DFT results

| Compound | Symmetry | System | Functional | Remark | Result |
|---|---|---|---|---|---|
| free-standing (001) slab of polar orthorhombic (Pca21) HfO2 with 8 cation layers | - | polar axis c, with 2 H2O taken up on each face and 1 × (H⁺ taken off on the positive face and H⁺ added on the negative face) per 26 Å² cell | LDA on r2SCAN+rVV10 geometries | not checked against measurements; rough, as the bare film leaves this phase | total adsorption energy E_ads of H2O per cell, referenced to the clean film (negative = exothermic) -7.788 eV |
| SiHCH3(ads) on the mixed Si–Ti termination of C54-TiSi2(131) (unit cell edges a < b < c) | - | - | r2SCAN+rVV10//rev-vdW-DF2 | the same calculation in rev-vdW-DF2 missed its lab check | E_form (ref. CH4(g), SiH4(g), H2(g)) -1.21 eV |
| bare (110)-oriented molybdenum surface | - | intact adsorbed EtSH, coverage 0.89 per nm² | r2SCAN on r2SCAN+rVV10 geometries | at best metastable, as a reacted form is lower | adsorbate-modified work function 3.75 eV |
| NbNiTe5 | Cmcm | r2SCAN structure, axes a < b < c | r2SCAN + spin-orbit coupling | without dispersion, so weakly bound layers or chains may lie too far apart | ρ₀λ product along a (constant mean free path approximation) 21.5 ×10⁻¹⁶ Ω m²; ρ₀λ product along b (constant mean free path approximation) 236 ×10⁻¹⁶ Ω m²; (ρ₀λ)_c, constant mean free path 42.5 ×10⁻¹⁶ Ω m²; ratio λ/⟨σ⟩ of mean free path to direction-averaged conductivity (constant λ) 40.3 ×10⁻¹⁶ Ω m² |
| ZnInGaO4 | R3m | Pt on In's site, ordered model, charge +1, no free-carrier scattering, 1e20 defects/cm³, averaged over directions | PBEsol (partly with r2SCAN force constants) + T-matrix and Boltzmann transport | the same calculation in r2SCAN missed its lab check on dopants that give free carriers; the defect's scattering is probably a little low; the real, disordered material conducts heat much less well | κ_lat at 300 K with the defect modeled as a pure force-constant perturbation 21.2 W m⁻¹ K⁻¹ |
| the gas-phase ion-pair formation e⁻ + AlH3(thf) → AlH2(thf)⁺ + H⁻ + e⁻ | - | thf: tetrahydrofuran | B2GP-PLYP-D3(BJ)//ωB97X-D3(BJ) | not checked against measurements | thermodynamic energy threshold E_thr at 0 K 8.04 eV |
| amorphous 3:2:1 indium-gallium-zinc oxide | - | O atom (bonded to 1 In and 2 Ga; to 2 In and 2 Ga without the defect; 1.86 Å from the defect) at interstitial H (charge +1; as a hydroxyl; nearest metals Zn at 2.4 Å, Ga at 2.5 Å, In at 2.6 Å, In at 2.9 Å and Ga at 3.0 Å) | LAK on r2SCAN geometries | such values missed their lab check; a learned potential made the glass | ¹⁷O quadrupolar coupling constant C_Q 2.18 MHz |
| amorphous 1:1:2 indium-gallium-zinc oxide | - | O atom (neighbours Ga at 1.89 Å (which has 4 O), Zn at 1.98 Å (4 O), In at 2.03 Å (4 O)), defect-free, quenched sample 4, 1 eV broadening, energy scale calibrated to ZnO's measured peak | r2SCAN with a full core hole | such values missed their lab check; a learned potential made the glass | O K-edge onset energy (σ = 0.25 Mb) 531.29 eV; intensity-weighted mean energy of the O K-edge absorption (528–548 eV) 538.49 eV; O K-edge XAS peak position (1st of 2 peaks) 535.4 eV; hν at the 2nd of 2 O K-edge absorption maxima 546.7 eV |
| β-Ga2O3 (C2/m) with Ti on 2.5% of the Ga sites (9.5×10²⁰ cm⁻³) | - | periodic array of neutral dopants, site beside 6 O, at the undoped r2SCAN lattice, no spin-orbit coupling | LAK on r2SCAN geometries | not checked against measurements; dopant states pin the Fermi level, so the carrier count is an estimate | mean energy of the lowest majority-spin Ti d level in the conduction band (above the valence band edge) 3.41 eV; bottom of the lowest majority-spin Ti d level in the conduction band (above the valence band edge) 3.40 eV; top of the lowest majority-spin Ti d level in the conduction band (above the valence band edge) 3.41 eV; lowest majority-spin Ti d-level occupancy in the CB 93 %; share on Ti of the lowest majority-spin Ti d level in the conduction band 89 % |
| reaction 2 [Al(N(CH3)2)3]2(g) + TiCl4(g) → TiAl2(s) + 2 Al(N(CH3)2)Cl2(g) + 10 CH3NCH2(g) + 5 H2(g) | - | - | r2SCAN+rVV10//rev-vdW-DF2 | this method missed its lab check, putting depositions too far uphill | E_elec(products) − E_elec(reactants) 19.09 eV; reaction free energy at 200 °C with each gas at 1 bar 6.59 eV; reaction free energy at 300 °C with each gas at 1 bar 4.38 eV; reaction free energy at 400 °C with each gas at 1 bar 2.16 eV |
| zero-bias MIM junction of FE Hf0.5Zr0.5O2(001) (Pca2_1) with Al(110) on both sides | - | 8 cation planes thick, ordered alloy, fcc Al strained to fit the film, abrupt single-domain model, polarization counted from cubic fluorite | PBEsol on r2SCAN+rVV10 geometries | the same calculation in r2SCAN+rVV10 missed its lab check; the electrode is strained by up to 6.9%; an electrode reconstructed; includes any change in the interface's bonding | change in electron Schottky barrier height on polarization reversal (P away from minus toward the electrode) -0.29 eV |
| LaPt2Ge2 | P21/c | r2SCAN structure, axes b < c < a | r²SCAN | - | average carrier speed at the Fermi level 5.10 ×10⁵ m/s |
| gas-phase reaction SiH3(NC4H8) → SiH3 + NC4H8 | - | NC4H8: pyrrolidino | PBE0-D3(BJ) | - | r(Si-N), leaving ligand, reactant geometry 1.714 Å; total Mayer-Wiberg bond order to the leaving ligand 0.89; relaxed force constant of the bond that breaks 408 N/m; net Bader charge on the leaving group in the reactant -0.77 e; vertical electronic dissociation energy (unrelaxed fragments) 383 kJ/mol |
| gallium-doped 3C-SiC (F-43m) with [Ga_C] = 4.5×10²⁰ cm⁻³ (0.926% of that sublattice) | - | periodic array of neutral dopants, at the undoped r2SCAN lattice, no spin-orbit coupling | LAK on r2SCAN geometries | not checked against measurements | band velocity relative to the undoped band's (corrected for the array's band folding, valence band, at the level that one hole per dopant would reach) 0.96; unfolded VB spectral weight retention at the one-hole-per-dopant level 80 %; share of the band on Ga (valence band, at the level that one hole per dopant would reach) 0.4 %; share of the band on the replaced atom before doping (valence band, at the level that one hole per dopant would reach) 0.7 % |
| cubic NiAl | Pm-3m | diffusion of interstitial phosphorus, under 1 bar of P2, as if the solution stayed dilute and no compound formed | r2SCAN + harmonic transition-state theory | not checked against measurements | log10 permeability in atoms/(m·s) at 100 °C -30.0; log10 permeability in atoms/(m·s) at 400 °C -8.7; log10 permeability in atoms/(m·s) at 800 °C 1.1 |
| HfCl4 adsorbed on GaN(10-10), with one F on each top Ga and one H on each top N | - | coverage 1.01 per nm², intact | rev-vdW-DF2//r2SCAN+rVV10 | not checked against measurements; at best metastable, as a reacted form is lower in r2SCAN+rVV10 | binding energy to the surface (negative if bound) -1.31 eV |